{"compound": "Sn2Pt3CoSe12", "space_group": "P2/m, monoclinic", "method": "r²SCAN+rVV10", "Se p contribution to the DOS at the Fermi level [%]": 80}
{"compound": "Zn3Cu3Cs2Se6", "space_group": "R32, rhombohedral", "method": "r²SCAN+rVV10", "Se p contribution to the DOS at the Fermi level [%]": 61}
{"compound": "ordered KTa0.5Nb0.5Se3", "space_group": "Cm, monoclinic", "method": "r²SCAN+rVV10", "Se p contribution to the DOS at the Fermi level [%]": 71}